Computed values

Task: estimate the r²SCAN on HSE06 geometries result for B-site Zn in cubic boron nitride (charge +1, spin 1, about C3v symmetry, nucleus: Zn with 4 N at 1.79 to 1.83 Å, part of the defect, 1.83 Å from the atom with the most spin) (remark: the isotropic part lacks core polarization).
Answer: a_iso(⁶⁷Zn) -27.9 MHz and Zn-67 anisotropic HFCC A_dip (A∥ = A_iso + 2A_dip) -5.74 MHz